ZrSnS2 [P63/mmc] by r2SCAN -> orbital-resolved DOS at EF for Zr 4d (eV⁻¹ per Zr atom) 0.69, orbital-resolved DOS at EF for Sn 5s (eV⁻¹ per Sn atom) 0.081, orbital-resolved DOS at EF for Sn 5p (eV⁻¹ per Sn atom) 0.36, orbital-resolved DOS at EF for S 3p (eV⁻¹ per S atom) 0.079
Y3Se2S2 [C2/m] by r2SCAN+rVV10 -> worst-axis resistivity scaling figure of merit ρ0 × λ 37.3 ×10⁻¹⁶ Ω m²
C18H22N2O4 [P-1] by r2SCAN+rVV10 shifted to the HSE06 gap -> static refractive index n(0) 1.69, electronic part of the relative permittivity (εel) 2.85, real part of the complex refractive index at 589 nm 1.71, static electronic birefringence 0.279, birefringence at a wavelength of 589 nm 0.302, Abbe value 38
Sc6O2N [R-3] by r2SCAN -> fractional change in magnetic moment per fractional change in volume -0.09, bulk modulus of elasticity 108 GPa
RbCsSeO3 [P-3m1] by r2SCAN -> mh (∥ ab) 10 mₑ, c-axis hole effective mass 1.9 mₑ
AlPt4Mg2La [R-3m] by r2SCAN -> interband imaginary permittivity ε″ at 0.5 eV 73, interband imaginary permittivity ε″ at 0.75 eV 58, interband imaginary permittivity ε″ at 1 eV 48, interband imaginary permittivity ε″ at 1.25 eV 41, interband imaginary permittivity ε″ at 1.5 eV 35, interband imaginary permittivity ε″ at 2 eV 18
Pt9La2Ca [R-3m] by r2SCAN -> stiffness coefficient c11 248 GPa, stiffness coefficient c12 133 GPa, stiffness coefficient c13 118 GPa, stiffness coefficient c33 262 GPa, stiffness coefficient c44 42.9 GPa, stiffness coefficient c14 12.0 GPa
Cd2ClF3 [Cmcm] by r2SCAN with spin–orbit coupling -> hole-band spin splitting 0.00 meV, spin-splitting coefficient αVB 0.00 eV Å, conduction band spin-splitting energy 0.00 meV, linear spin-splitting coefficient of the conduction band 0.00 eV Å
TaCuS2 [P63mc] by r2SCAN -> shear elastic modulus 66.5 GPa, Young modulus 171 GPa, negative ratio of transverse to axial strain 0.29, crystal density 7.91 g/cm3, bulk modulus of elasticity 134 GPa, Ranganathan–Ostoja-Starzewski anisotropy index 0.14
BaRbBr3 [Pnma] by r2SCAN+rVV10 -> VB1–VB2 splitting 0.00 eV
CuPd4Ni3 [C2/m] by r2SCAN -> crystal density 10.6 g/cm3
C12H19BiCl2N2 [P-1] by r2SCAN with spin–orbit coupling -> hole-band spin splitting 0.00 meV, spin-splitting coefficient αVB 0.00 eV Å, conduction band spin-splitting energy 0.00 meV, linear spin-splitting coefficient of the conduction band 0.00 eV Å
Zn3La4Si [P4/mmm] by r2SCAN -> net magnetic moment μ 0.00 μB per atom
Al2Au6Ti [Fmmm] by r2SCAN -> D(EF) 0.24 per eV per atom
Pt6MgSb [P4/mmm] by r2SCAN -> B0 214 GPa
C9H14N3O10S3Sm [P-1] by r2SCAN+rVV10 shifted to the HSE06 gap -> static refractive index n(0) 1.77, electronic part of the relative permittivity (εel) 3.14, real part of the complex refractive index at 589 nm 1.81, static electronic birefringence 0.232, birefringence at a wavelength of 589 nm 0.265, Abbe value 26
cobalt pyrophosphate [P-1] by r2SCAN+U -> 3d orbital population per Co atom (occupied states) 7.2, normalized first moment of the occupied Co 3d projected density of states about the VBM -2.33 eV, 3p orbital population per P atom (occupied states) 1.1, normalized first moment of the occupied P 3p projected density of states about the VBM -6.27 eV, 2p orbital population per O atom (occupied states) 5.1, normalized first moment of the occupied O 2p projected density of states about the VBM -3.74 eV
Mn10CuGe5 [I422] by r2SCAN -> max. atomic-sphere spin moment ms 3.58 μB, altermagnetic stabilisation energy, min E_other − min EAM -27 meV per magnetic atom
Co4ZrGe2 [P42/mnm] by r2SCAN -> net magnetic moment μ 0.91 μB per atom
LaGaC [C2/m] by r2SCAN -> mean imaginary part of the interband dielectric function from 800 to 2500 nm 23
Sn2MnHf6 [P-62m] by r2SCAN -> principal EFG component Vzz at the Mn site 3.53 ×10²¹ V/m², quadrupole asymmetry parameter for manganese 0.00, abs(CQ) for Mn 28.1 MHz, highest Mn NQR frequency 8.44 MHz, principal EFG component Vzz at the Sn site 7.87 ×10²¹ V/m², quadrupole asymmetry parameter for tin 0.00
Mn2Na14O9 [P-3] by r2SCAN+U -> average on-site plus induced spin moment μs per Mn 5 μB
Ce3Pd3Bi4 [I-43d] by r2SCAN+rVV10 -> principal EFG component Vzz at the Pd site -2.74 ×10²¹ V/m², quadrupole asymmetry parameter for palladium 0.22, abs(CQ) for Pd 43.7 MHz, highest Pd NQR frequency 13.0 MHz, principal EFG component Vzz at the Bi site -30.0 ×10²¹ V/m², quadrupole asymmetry parameter for bismuth 0.06
TmCaRbBr6 [P-31c] by r2SCAN+rVV10 shifted to the HSE06 gap (remark: 4f levels left out) -> direct absorption onset at α = 1 μm⁻¹ 6.08 eV, calculated energy difference ΔE (absorption onset minus band gap) 0.03 eV, direct absorption onset at α = 10 μm⁻¹ 6.18 eV, absorption coefficient at 589 nm from direct transitions 0.00 per μm, theoretical maximum power conversion efficiency of a 0.5 μm thick solar cell from direct absorption 0.0 %
In3Te [I4/mmm] by r2SCAN+rVV10 -> real part ε1 of the complex permittivity for 633 nm light -13, absorptive part ε2 of the complex permittivity for 633 nm light 35
Ga2ZnIr2NiHf3 [Amm2] by r2SCAN -> mean Bader atomic volume of hafnium 13.1 Å3, mean Bader atomic volume of nickel 15.2 Å3, mean Bader atomic volume of iridium 23.2 Å3, mean Bader atomic volume of zinc 14.5 Å3, mean Bader atomic volume of gallium 15.3 Å3
Rh4HfMg3 [P4/mmm] by r2SCAN -> ratio of absorption cross-section to particle volume for a small sphere suspended in water at wavelengths of 400 to 700 nm 19 μm²/μm³, ratio of absorption cross-section to particle volume for a small sphere suspended in water at wavelengths of 700 to 1350 nm 6.1 μm²/μm³
Au2Fe [I4/mmm] by r2SCAN -> fractional change in magnetic moment per fractional change in volume 0.30, bulk modulus of elasticity 148 GPa
Au6Pd2Zr [C2/m] by r2SCAN -> worst-axis resistivity scaling figure of merit ρ0 × λ 19.1 ×10⁻¹⁶ Ω m²
Fe3Ir4 [I4/mmm] by r2SCAN -> D(EF) 0.84 per eV per atom
Ca2MgCu2 [C2/c] by r2SCAN -> worst-axis resistivity scaling figure of merit ρ0 × λ 17.7 ×10⁻¹⁶ Ω m²
PdFeAs [P21/m] by r2SCAN -> orbital-resolved DOS at EF for Fe 3d (eV⁻¹ per Fe atom) 0.56, orbital-resolved DOS at EF for Pd 4d (eV⁻¹ per Pd atom) 0.34, orbital-resolved DOS at EF for As 4s (eV⁻¹ per As atom) 0.046, orbital-resolved DOS at EF for As 4p (eV⁻¹ per As atom) 0.31